Simulation summary

1. Ru(0001)-p(2×2)-O (θ = 1/4, hcp sites), surface Ru atom (bonded to H and 9 Ru, and to Si of the adsorbate; 1.1 Å below the adsorbate-free surface's top heavy atom) beside reacted SiH3(NiPr2) (split into C6H14NSi (on O and Ru) and 3 × H (on Ru)), coverage 0.99 per nm²: r2SCAN on r2SCAN+rVV10 geometries (remark: other products may be lower) net Bader charge of the ruthenium atom in the ground state -0.14 e, Bader charge on Ru in the core-hole state, including the charge of the hole -0.44 e